1. ecandrewsite (zinc metatitanate), Co on the Zn site, 1/8 substitution: OFR2 (remark: doubtful: it includes the strain energy of another functional's geometry) substitution energy 1.2 eV
2. Sr2Pd4ZnSi3 in P-4m2, No. 115, Bi on the Si site (4-fold site), 1/12 substitution: GGA-PBEsol substitution energy 0.4 eV
3. V4Ni5 in I4/mmm, No. 139, Zn on the Ni site (next to 8 Ni and 4 V), 1/15 substitution: HSE substitution energy -0.1 eV
4. ordered WGe0.5Si1.5 in P2_1/m, No. 11, Al on the Ge site, 1/4 substitution: r²SCAN substitution energy -0.8 eV
5. La2ScRh4Ge3 in C222, No. 21, As on the Ge site (5-fold site), 1/9 substitution: r2SCAN+SOC (remark: doubtful: it includes the strain energy of another functional's geometry) substitution energy -0.4 eV
6. Pt2SnSi2 in P63/mmc, As substituting for Sn, 1 in 8: GGA-PBEsol substitution energy 0.8 eV
7. CaLa2Se4 in P2/m, No. 10, Ag on the Ca site, 1/4 substitution: HSE (remark: doubtful: it includes the strain energy of another functional's geometry) substitution energy 5.2 eV
8. WCl3Br in C2/m, No. 12, Se on the Br site, 1/6 substitution: rVV10 substitution energy 1.1 eV
9. Ir in I4/mmm, Sc substituting for Ir, 1 in 36: r2SCAN+D3(BJ)-ATM+SOC substitution energy -2.5 eV
10. LaYMn4Si4 in P4/mmm, Zn substituting for Mn, 1 in 12: r²SCAN (remark: doubtful: the cells may be in different spin or electronic states, so their differences needn't come from the stated change) substitution energy -0.4 eV
11. L12 TaCo3, Re on the Ta site, 1/8 substitution: SevenNet-l3i5 (machine-learned potential) substitution energy 1.4 eV
12. Cu2ZnSiSe4 in Pmn21, Sb substituting for Zn, 1 in 4: r2SCAN+D3(BJ)-ATM (remark: doubtful: it includes the strain energy of another functional's geometry) substitution energy 2.9 eV
13. KLa2TaO6 in R3, No. 146, Mo on the Ta site, 1/4 substitution: GGA-PBEsol substitution energy 3.9 eV
14. NaInSb in P1, Sn substituting for Sb (8-fold site), 1 in 12: GGA-PBEsol substitution energy 0.5 eV
15. B20 PdAl, Ge on the Al site, 1/16 substitution: r2SCAN+SOC (remark: doubtful) substitution energy 1.0 eV
16. Hf2Ti3N4 in P-3m1, No. 164, C on the N site (site 2 of 2), 1/16 substitution: r2SCAN+D3(BJ) substitution energy 1.5 eV